According to r2SCAN, ScRh2Si (I4/mmm) has a unscreened plasma energy of free electrons of 4.91 eV, a least unscreened plasma energy over polarisations of 2.18 eV, a lowest plasmon of 15.91 eV, a sunlight absorbed by an opaque piece of 47 %, a daylight through a 10 nm film of 28 % and a width of hyperbolic range of 0.78 eV.
At the r2SCAN level, OsPb₂O₆ (P2₁/c) shows a nearest neighbours (Os–O) of 1.85 Å and a nearest neighbours (Pb–O) of 2.34 Å.
According to r2SCAN, BaSrMgTaO6 (F-43m) has a mean spins with what they induce (O) of 0.17 μB.
At the r2SCAN level, In₁₉Pd₂La₅ (P4/mmm) shows a nearest neighbours (Pd–In) of 2.81 Å, a nearest neighbours (In–In) of 2.99 Å and a nearest neighbours (La–In) of 3.32 Å.